{"formula": "bilayer of GaSe-type GaInSe2 (Se-Ga-In-Se from the bottom) in AbbA CaaC stacking", "case": "bottom-up stacking notation, uppercase anions", "xc": "HSE06-D3(BJ) on r2SCAN+rVV10 geometries", "remark": "not checked against measurements; sensitive to the layer spacing, which this method didn't relax", "energy difference ΔE from the AbbA BccB stacking order [meV per unit cell]": 4.73}